{"formula": "a-InGaZnO4 at a low density of 5.24 g/cm³", "case": "Zn atom (bonded to 5 O at 2.01 to 2.18 Å), pristine structure from quench run 6", "xc": "LAK on r2SCAN geometries", "remark": "such values missed their lab check; a learned potential made the glass", "⁶⁷Zn NMR quadrupolar coupling parameter C_Q [MHz]": 17.5}